{"compound": "scheelite potassium perrhenate", "method": "HSE06, of the electrons alone, at long wavelengths", "birefringence": 0.031, "RI": 1.572, "lab value": "refractive index 1.643 (tetragonal, at 589 nm)"}
{"compound": "PbZrO₄", "space_group": "P2/c, monoclinic", "system": "temperature: 300", "method": "derived from AMSET without the carriers' screening of phonons (r2SCAN's bands fitted to HSE06's, with spin-orbit coupling), and from the phonons' Boltzmann equation (r2SCAN)", "n-type zT_max at 900 K with κ_lat extrapolated from 300 K": 0.143}
{"compound": "TmRu₂", "space_group": "P6₃/mmc, hexagonal", "method": "anisotropic Eliashberg theory in PBEsol", "superconducting critical temperature T_c (anisotropic Migdal–Eliashberg) [K]": 6.9}
{"compound": "Nb₂BN", "space_group": "Cmcm, orthorhombic", "method": "phonons alone in r2SCAN, at 300 K", "conduction-electron mean free path at room temperature calculated with r2SCAN plus any correction for spin-orbit interaction [nm]": 8.0, "r2SCAN electron-phonon resistivity at room temperature, SOC-corrected where applicable [uOhm cm]": 24.38}